crystal, case, method, remark, core-level Ru 3d5/2 binding-energy shift (relative to the substrate's own line) [eV]
pristine RuAl(110), "surface Ru atom (bonded to H, 6 Al and 4 Ru, and to C of the adsorbate; 0.1 Å above the adsorbate-free surface's top heavy atom; one of 2 alike) beside intact adsorbed Sn(NMe2)4, surface concentration Γ = 1.00 nm⁻²", PBEsol ΔSCF on r²SCAN+rVV10 geometries, "its lab check passed, but had no case like this; partly dissociated, with a bond stretched by over 18%; at best metastable, as a reacted form is lower", 0.06